Computed values

With r2SCAN+rVV10, we obtain for the band of the wag of H bonded to B and Ge (mixed with the rock of BH2 bonded to two Ge; twist of BH2 bonded to two Ge; one mode per cell) at the reacting site after the step B2H6(g) → BH3* + BH3(g) (at the two atoms of one dimer (bare Ge and bare Ge)) on Ge(001)-2×1 with all other surface sites capped by H (2.6 nm² cell) (remark: not checked against measurements; the product may have lower forms) a surface-normal component of the infrared intensity per cell of 0.0 km/mol.
Calculations on an O atom (bonded to 4 Zn at 1.95 to 2.01 Å) in non-crystalline In-Zn oxide of metal composition In:Zn = 1:5 (defect-free, quenched sample 6) with r2SCAN with semicore states (remark: such values missed their lab check; a learned potential made the glass) yield a ¹⁷O QCC (C_Q) of 1.37 MHz.
Calculations on an In atom (with a share of the trapped electrons; neighbours O at 2.11, 2.32, 2.35, 2.39 and 2.44 Å; nearest metal In at 2.86 Å; 2.84 Å from the defect) at interstitial H (charge -1; as a hydroxyl; nearest metals Ga at 2.5 Å, Ga at 2.5 Å, Ga at 2.5 Å, Ga at 2.6 Å and In at 2.8 Å) in non-crystalline In-Ga oxide of metal composition In:Ga = 1:2 with LAK ΔSCF on r2SCAN geometries (remark: not checked against measurements; a learned potential made the glass; metals trap two of the electrons, and in HSE06 such forms are almost never as stable as charge +1; includes a lasting rearrangement of the glass; without the cell's charged background, about 0.2 eV higher per unit of positive charge) yield a core-electron binding energy shift ΔCEBE of In 3d from the In mean in the defect-free film of -0.22 eV.
With PBEsol on HSE06 geometries, we obtain for a complex of fluorine incorporated on the oxygen sublattice and titanium incorporated on the hafnium sublattice in baddeleyite-type HfO2 (charge 0, spin 1/2, on the O site with 3 Hf at a mean 2.08 Å, about C1 symmetry, nucleus: Hf with 7 O at 2.04 to 2.25 Å, 3.32 Å from the atom with the most spin) an integrated spin magnetization in the atom's Voronoi volume of 0.001 electrons.
Calculations on the gas-phase dissociative ionization e⁻ + CoCp(CO)(NCMe) → CoCp(NCMe) + CO⁺ + 2 e⁻ (NCMe: acetonitrile) with r2SCAN-D4//ωB97X-D3(BJ) (remark: not checked against measurements; the double hybrid and the other functionals disagree; a ground state's spin is unsure) yield a thermochemical reaction threshold ΔE(0 K) of 15.35 eV.
Calculations on the H adatom on the (111) surface of Ir in Fm-3m (unreconstructed, with the B step (close-packed, with a triangular microfacet), on the vicinal (332) surface with terraces 12.5 Å wide, one H per 8.1 Å of step, with H at the step, bonded to 2 Ir of the step's edge) with RPBE on rescaled PBEsol geometries (remark: not checked against measurements; a single point with large forces left, so relaxing it would change the energy) yield an E − E(most stable terrace site) of -0.08 eV.
With r2SCAN+rVV10, we obtain for the reaction Ni(CO)4 → Ni(CO)3* + CO (neutral ligand's displacement) on hydroxylated α-Al2O3(0001) with 15.3 bridging OH/nm² (1.37 nm² cell) (remark: not checked against measurements) a ΔE‡ (from the adsorbed state) of 1.13 eV, an apparent activation energy (TS relative to the separated reactants) of 0.65 eV, a ΔE‡_rev (adsorbed products) of 0.38 eV and an overall energy barrier including desorption (largest rise from any state to a later one) of 1.13 eV.
With DFT (PBEsol), we obtain for the band of the wag of NH2 bonded to Hf and Si (mixed with the twist of NH2 bonded to Hf and Si; the higher in wavenumber of 2 such; one mode per cell) at the reacting site after the step N-HfCl2(NH2)* + NH3 → N-HfCl(NH2)2* + HCl (earlier: HfCl4 binds at N-H and loses Cl as HCl, then NH3 replaces the grafted group's Cl with NH2, releasing HCl) on β-Si3N4(0001) with NH2 and NH coverages of 6.0 and 6.0 nm⁻² (1.5 nm² cell) (remark: such values missed their lab check in r2SCAN+rVV10; the product may have lower forms) a harm. freq. of 933 cm-1.
Calculations on the aqueous cleavage of the Si-O bond of Si-OH at a corner of the cage Si4O6, whose other corners bear H (a cluster model of SiO2) by water (3 further explicit waters, in pure water, associative path) with ωB97M-V/SMD//B3LYP-D4 (remark: this method missed its lab check) yield a ΔG of the product complex vs. separated reactants (25 °C) of 14.7 kJ mol⁻¹.
With RPBE//r2SCAN+rVV10, we obtain for the reaction O-Fe(C5H5)* + H2O + H2O → O-Fe(OH)* + CpH + H2O (co-reactant's ligand exchange; following O-H* + FeCp2 → O-Fe(C5H5)* + CpH; the grafted Fe is bonded to one O and one OH of the surface) on α-cristobalite SiO2(101) with 4.9 single silanols per nm² (1.63 nm² cell) (remark: r2SCAN+rVV10 missed its lab check on barriers) a ΔE‡ (from the adsorbed state) of 0.91 eV, an apparent activation energy (TS relative to the separated reactants) of 0.31 eV, a ΔE‡_rev (adsorbed products) of 1.38 eV and an overall energy barrier including desorption (largest rise from any state to a later one) of 1.17 eV.
With r2SCAN+rVV10, we obtain for parallel bilayer WSi2N4, AbBcBbA BcCaCcB → AbBcBbA CaAbAaC sliding (under a vertical pressure of 1 GPa, sites lettered from the bottom, anions in capitals) (remark: not checked against measurements) a single-layer 2D elastic constant C11 of 601.3 N/m and a single-layer 2D elastic constant C12 of 168.4 N/m.
With HSE06 on r2SCAN geometries, we obtain for the O atom (of those within 4 Å) whose 1s level changes most at an O vacancy holding one H (charge +1) in amorphous In-Ga-Zn oxide (In:Ga:Zn = 1:1:2) (remark: such values missed their lab check; a learned potential made the glass; some sites include a lasting rearrangement of the glass) a mean absolute ¹⁷O NQCC (C_Q) of 24 oxygen sites of 3.75 MHz, a ¹⁷O NMR quadrupolar coupling magnitude abs(C_Q), lowest of 24 sites of 1.79 MHz, a maximum magnitude of the ¹⁷O quadrupolar coupling constant C_Q over 24 sites of 6.17 MHz, a standard deviation (1σ) of the magnitude of the ¹⁷O quadrupolar coupling constant C_Q over 24 sites of 1.39 MHz, an unsigned ¹⁷O QCC (C_Q), avg. of the 3 O(1 Ga, 2 Zn) sites of 4.70 MHz and an unsigned ¹⁷O QCC (C_Q), avg. of the 3 O(1 Ga, 3 Zn) sites of 3.16 MHz.
With PBE0-D3(BJ)//ωB97X-D3(BJ), we obtain for the product complex of the gas-phase silylation MoCp2Cl2 + SiH4 → Mo(SiH3)CpCl2 + CpH (singlet) (remark: not checked against measurements) a relative enthalpy ΔH at 298 K (isolated reactants taken as zero) of 28.3 kJ mol⁻¹.
With r2SCAN+rVV10, we obtain for tetragonal Hf0.5Zr0.5O2:Sc,P (P42/nmc, 9.38% Sc and 9.38% P relative to all cations) (stress-free, one quasi-random Hf13Zr13Sc3P3O64 cell) (remark: the tetragonal cell is distorted, and is tetragonal only on average; the cell is held, and may deform if free) an effective polar-mode frequency of 249 cm-1.
Calculations on NO(ads) on Si0.5Ge0.5(100)-(2×1)-Cl, with two Cl per dimer, one on each atom (coverage 0.82 per nm², intact) with r2SCAN+rVV10 (remark: the gap nearly closes, so it's sensitive to the cell and method; one random arrangement of the alloy; at best metastable, as a reacted form is lower in r2SCAN+rVV10) yield an energy cost of deforming the surface to its adsorbed geometry of 0.04 eV, a deformation energy of the adsorbate of 0.00 eV, an interaction energy between the distorted adsorbate and distorted surface of -0.17 eV, an E_ads,nl (nonlocal dispersion part of the adsorption energy) of -0.11 eV, a change in zero-point vibrational energy on adsorption of 0.02 eV and a largest harmonic wavenumber of the adsorbed species of 1892 cm-1.
With r2SCAN meta-GGA, we obtain for copper incorporated on the aluminum sublattice in rhombohedral AlLaO3 (net spin 1 μB at charge -1 and 0 μB at charge -2) (remark: such values missed their lab check) a full width at half maximum of the emission band at 0 K for hole capture at charge -2 of 0.52 eV.
With G0W0@ωB97X-D3(BJ)//ωB97X-D3(BJ), we obtain for gaseous AlMe(NMe2)2 (name: bis(dimethylamido)(methyl)aluminium) (remark: not checked against measurements) an electron binding energy of occupied level 14, numbered downward from the highest with degenerate levels taken together of 22.7 eV and an electron binding energy of occupied level 15, numbered downward from the highest with degenerate levels taken together of 27.2 eV.
Calculations on the second transition state in the aqueous oxidation of the Si-Si bond of Si(OH)3-SiH(SiH3)2 (a cluster model of silicon) by peracetic acid (3 further explicit waters, etchant at 1 mol/L, multistep oxidation; at this point: H transfer) with ωB97M-V/SMD//B3LYP-D4 yield a Wiberg bond order between the central Si and the leaving Si of 0.83, an IAO net charge q(Si) of the central atom of 1.53 e and an IAO charge on the leaving Si of -0.07 e.
With RPBE//r2SCAN+rVV10, we obtain for the etch reaction CuCl(s) + 2 pyridine(g) → CuCl(py)2(g) (py = pyridine) of bulk CuCl in F-43m (remark: only r2SCAN+rVV10 has a lab check's verdict) a ΔE_rxn per atom removed (overall reaction) of -0.42 eV.
With LAK on r2SCAN geometries, we obtain for P-4m2 GaAlAs2 with 3.4×10²⁰ Zn atoms/cm³ occupying 3.12% of the Al positions (ordered alloy, periodic array of neutral dopants, at the undoped r2SCAN lattice, no spin-orbit coupling) (remark: not checked against measurements) a hole–dopant scattering potential (rms matrix element × cell volume) for states 0.48 Å⁻¹ apart and 0.17 eV from the band edge of 51 eV Å³.
With r2SCAN+rVV10, we obtain for a surface Al atom (bonded to 6 Al, and to F of the adsorbate; 0.4 Å above the adsorbate-free surface's top heavy atom; one of 2 alike) beside reacted XeF2 (split into Xe (with no bond to the surface) and 2 × F (on Al)) on bare Al(111) (coverage 0.91 per nm²) (remark: other products may be lower) a smallest bond length d(Al–Al) of 2.86 Å, a length of the longest aluminum–aluminum bond of 2.87 Å and a surface–adsorbate Al–F bond length of 1.68 Å.
Calculations on a polar tetragonal (P4mm) KNbO3(001) slab between the (001) faces of two short-circuited silver electrodes (17 cation planes thick, ending in NbO2, fcc Ag strained to fit the film, started as one domain, polarity named as it started) with PBEsol with a finer k-mesh on r2SCAN+rVV10 geometries (remark: the same calculation in HSE06 missed its lab check; the film split into two opposed domains, so its polarization and field are only means; sensitive to the k-mesh; carriers spilled into the film in r2SCAN+rVV10, so barriers and fields reflect a pinned band edge, not the interface; rough, as the potential in the film isn't linear) yield a Schottky barrier for electrons ΦBn (P away from the contact) of -0.41 eV, an electron barrier height for polarization directed toward the interface of -0.43 eV, a Φp (P pointing away from the interface) of 1.93 eV and a hole barrier height for polarization directed toward the interface of 1.94 eV.
With r2SCAN-D4//ωB97X-D3(BJ), we obtain for the product complex of the gas-phase ligand exchange MoCp2Cl2 + Al(CH3)3 → Mo(CH3)Cp2Cl + Al(CH3)2Cl (singlet) (remark: not checked against measurements; spin-contaminated) a relative enthalpy ΔH at 298 K (isolated reactants taken as zero) of -160.0 kJ mol⁻¹.
With HSE06 on r2SCAN geometries, we obtain for an O atom (bonded to 1 In, 2 Ga and 1 Zn; 2.59 Å from the defect) at an O vacancy holding one H (charge -1; as H on metal; the missing O was bonded to 2 Ga and 2 Zn; nearest metals Ga at 1.6 Å, Zn at 1.7 Å, Zn at 2.0 Å, Ga at 2.5 Å and Zn at 3.4 Å) in InGaZnO4 quenched into the amorphous state at 3 K ps⁻¹ (remark: such values missed their lab check; a learned potential made the glass; it may ionize in a larger cell; metals trap two of the electrons, and in HSE06 such forms are almost never as stable as charge +1) a ¹⁷O QCC (C_Q) of -4.20 MHz.
Calculations on a complex of substitutional gold and substitutional indium in diamond cubic Si in Fd-3m (charge +1, spin 1/2, about Cs symmetry, nucleus: Si with 3 Si at 2.33 to 2.35 Å and 1 In at 2.54 Å, 6.27 Å from the atom with the most spin) with HSE06 hybrid DFT (remark: the isotropic part lacks core polarization) yield a ²⁹Si principal hyperfine coupling constant (smallest in magnitude) of -6.76 MHz, a ²⁹Si A-tensor principal component of second-largest magnitude of -6.96 MHz and a ²⁹Si HF tensor principal value Aii (largest in magnitude) of -28.0 MHz.
Calculations on gaseous GaBr2 (name: gallium dibromide) with G0W0@ωB97X-D3(BJ)//ωB97X-D3(BJ) (remark: not checked against measurements) yield an electron binding energy of occupied level 7, numbered downward from the highest with degenerate levels taken together of 12.5 eV, an electron binding energy of occupied level 8, numbered downward from the highest with degenerate levels taken together of 14.5 eV, an electron binding energy of occupied level 9, numbered downward from the highest with degenerate levels taken together of 15.1 eV, an electron binding energy of occupied level 10, numbered downward from the highest with degenerate levels taken together of 23.9 eV, an electron binding energy of occupied level 11, numbered downward from the highest with degenerate levels taken together of 24.2 eV and an electron binding energy of occupied level 12, numbered downward from the highest with degenerate levels taken together of 27.6 eV.
With HSE06 on r2SCAN geometries, we obtain for AlN (aluminum nitride) in F-43m (in tension along [110], other stresses relaxed) (remark: the same calculation in r2SCAN missed its lab check) a theoretical tensile strength (estimated at the strain of the r2SCAN stress peak) of 31.2 GPa.
With r2SCAN ΔSCF on r2SCAN+rVV10 geometries, we obtain for a C atom (in C3H7AlO; bonded to H, O and 2 C) of the adsorbed product of the step O-H* + O-AlMe(OiPr)* → (O)2Al(OiPr)* + CH4 (earlier: AlMe2(OiPr) monomer binds at O-H and loses Me as CH4) on La2O3(0001) (hexagonal, hydroxylated, 10.0 OH/nm²) (coverage 0.83 per nm²) (remark: not checked against measurements; one of several forms of this termination; the surface is metastable, as it has a lower form; the product may have lower forms; a little less sure, as it converged slowly) a C 1s core-level shift (CLS) referenced to the C atom with H, O and 2 C neighbors in gas-phase Al(CH3)2(OiPr) of -1.34 eV and a ΔEFS, final-state contribution to the C 1s BE shift relative to C bonded to H, O and 2 C in gaseous DMAI of -0.89 eV.
With r2SCAN+rVV10, we obtain for a perovskite cell of 8 CaTiO3 units with co-substitution of 1 Ti by In and 1 O by F (lowest arrangement found, stress-free, space group P1, pseudocubic axes a ≤ b ≤ c) (remark: not checked against measurements; functionals disagree on how polar it is; includes local shifts around the defects) a mean Ti polar displacement along the a axis of 0.030 Å, a mean Ti polar displacement ⟨ub⟩ of 0.035 Å and a mean polar off-centring of titanium along the c axis of 0.040 Å.
With RPBE//rev-vdW-DF2, we obtain for the reaction SiH2I2* → SiHI2* + H* on Co/Si-terminated CoSi(100) precovered with 0.6 iPr-dad per nm² (1.56 nm² cell, iPr-dad: 1,4-diisopropyl-1,4-diazabutadiene) (remark: an adsorbed state may be short-lived; it may split as it lands) an ETS − EIS, with the adsorbed reactant as initial state of 0.26 eV.
Calculations on a Ga atom (bonded to 4 O; 2.91 Å from the defect) at interstitial H (charge +1; as a hydroxyl; nearest metals In at 2.6 Å, Ga at 2.7 Å, In at 2.7 Å, In at 2.8 Å and In at 2.8 Å) in a-In–Ga–Zn–O with cation ratio In:Ga:Zn = 3:1:1 with r2SCAN meta-GGA (remark: such values missed their lab check; a learned potential made the glass; the sign means little, as η is near 1) yield a ⁷¹Ga C_Q of 14.5 MHz and an electric field gradient asymmetry parameter of 0.98.
Calculations on the reaction Si2H6* → 2 SiH3* on Si-terminated CoSi2(111) precovered with 6.3 CH2CHCH2 per nm² (1.12 nm² cell) with harmonic transition-state theory on RPBE//rev-vdW-DF2 (remark: the surface itself rearranges; the search may have missed a lower arrangement of the layer; no saddle, and the path may rise further; the reactant is unbound in this method, so this means little) yield a 200 °C forward rate constant, log10(k/s⁻¹) of -16.4, a 300 °C forward rate constant, log10(k/s⁻¹) of -11.0 and a 400 °C forward rate constant, log10(k/s⁻¹) of -7.2.